DFT results

| formula | case | method | remark | Bader atomic charge of H [e] |
|---|---|---|---|---|
| one H trapped in an O vacancy in amorphous InGaZnO4 | q = 0, H bound to Ga (1.77 Å), In (1.84 Å) and In (2.44 Å), with its nearest O at 2.32 Å | r2SCAN | a learned potential made the glass | -0.52 |